We ran DFT (LDA) on the Cu2Sn3(0001) surface [P63/mmc, #194] (12.6 Å film) and found that its density of states within about 0.2 eV of the Fermi energy is 0.504 states/eV per atom.
When the As5Ga2In3(100) surface [C2, #5] (14.0 Å film) is calculated with DFT-r2SCAN, the average nearest-neighbor distance ⟨d_NN⟩ is 2.542 Å, the vertical distance between the film's topmost and bottommost nuclei is 13.87 Å and the closest atom–atom distance is 2.455 Å.